rSCAN predicts that ZnCdTe2 [P-4m2] has a hole conductivity effective mass (directional harmonic mean) of 0.215 mₑ.

r²SCAN gives LaYH2O4 [Pm] (1 + 1 superlattice) a hole conductivity effective mass (directional harmonic mean) of 2.199 mₑ.

r²SCAN gives Mg3Zn3S2Se4 [P-4m2] (SL with (m, n) = (1, 1)) a hole conductivity effective mass (directional harmonic mean) of 0.525 mₑ.

r²SCAN predicts that Al2AsP [P3m1] (SL with (m, n) = (1, 1)) has a hole conductivity effective mass (directional harmonic mean) of 0.364 mₑ.